Calculated properties

formula & space group & theory & result & lab value \\
\hline
CrSnF7 & No. 14 & DFT-HSE06 & theoretical least direct gap 5.21 eV & - \\
Ru2TiGe & No. 225 & DFT-HSE06 & theoretical least direct gap 0.91 eV; theoretical band gap with spin-orbit coupling 0.68 eV & - \\
CaCd5As2Cl6 & No. 164 & DFT-HSE06 & theoretical least direct gap 3.04 eV; theoretical band gap with spin-orbit coupling 2.88 eV & - \\
K2TaNbO6 & Cm & DFT-HSE06 & theoretical least direct gap 3.81 eV; theoretical band gap with spin-orbit coupling 3.51 eV & KTa0.5Nb0.5O3 (alloy): band gap 3.6 eV \\